[HISS] orthorhombic ordered BeCdS0.5Te1.5 [#25], on the lattice of Be2Hg2STe3: calculated band gap = 2.29 eV